formula  case  method  remark  result
amorphous HfO2 with 6.7 OH per nm²  inhibitor layer of butylamine (bound by BuNH2 + OH* → C4H10N* + H2O), 1.19 nm² cell  HSE06-D3(BJ)//r²SCAN+rVV10  r2SCAN+rVV10 missed its lab check on layers' densities and losses; one patch of a glass that a learned potential made; the full layer is unfavourable at 200 °C and 100 Pa  reaction energy per added molecule (from 3.3 to 4.2 per nm²) 0.30 eV; reaction energy per added molecule (from 4.2 to 5 per nm²) 1.01 eV
W(110) (clean surface)  inhibitor layer of acetic acid (bound by AcOH → C2H3O2* + ½ H2), 1.48 nm² cell  r²SCAN+rVV10  this method missed its lab check on layers' densities and losses  reaction energy per added molecule (from 4.7 to 6.1 per nm²) -2.52 eV; reaction energy per added molecule (from 6.1 to 6.7 per nm²) -2.40 eV; reaction energy per added molecule (from 6.7 to 7.4 per nm²) -0.77 eV; reaction energy per added molecule (from 7.4 to 8.1 per nm²) 1.22 eV